DFT results

GGA-PBEsol predicts that a (110) slab of Ta3MnRu2 intermetallic (P4/mmm) (4.3 Å slab) has a N(E) within ~0.2 eV of E_F of 0.753 states/eV per atom.
TM gives monoclinic Co2NiSe4 a N(E) within ~0.2 eV of E_F of 0.583 states/eV per atom.
r²SCAN predicts that a (11-20) slab of ScAgSn intermetallic (P-6m2) (11.7 Å slab) has a N(E) within ~0.2 eV of E_F of 0.718 states/eV per atom.
r²SCAN gives a (001) slab of Pd8AuZn2 intermetallic (C2/m) (5.9 Å slab) a N(E) within ~0.2 eV of E_F of 0.702 states/eV per atom.
r²SCAN gives a (100) slab of yttrium copper arsenide (YCu4As2) (P4_2/mnm) (7.3 Å slab) a N(E) within ~0.2 eV of E_F of 0.353 states/eV per atom.
r2SCAN+SOC gives the (11-20) surface of PdAuIn (R-3m) (6.6 Å film) a N(E) within ~0.2 eV of E_F of 0.326 states/eV per atom.
GGA-PBEsol gives GeSiCSn (Pmm2) a N(E) within ~0.2 eV of E_F of 0.165 states/eV per atom.
optB88-vdW gives a (100)-oriented slab of PdGa3 intermetallic (film thickness ~8 Å) (remark: doubtful) a N(E) within ~0.2 eV of E_F of 0.345 states/eV per atom.
LDA gives a (100) slab of Nb5Au intermetallic (Cmmm) (9.2 Å slab) a N(E) within ~0.2 eV of E_F of 1.178 states/eV per atom.
r2SCAN+SOC gives a (110) slab of V8Ru intermetallic (I4/mmm) (12.6 Å slab) a N(E) within ~0.2 eV of E_F of 1.219 states/eV per atom.
r²SCAN predicts that a (001) slab of Pd4Au3Sn2 intermetallic (C2/m) (8.4 Å slab) has a N(E) within ~0.2 eV of E_F of 0.440 states/eV per atom.
rev-vdW-DF2 gives a (11-20) slab of AgAuCuSn intermetallic (P3m1) (6.3 Å slab) (remark: doubtful) a N(E) within ~0.2 eV of E_F of 0.344 states/eV per atom.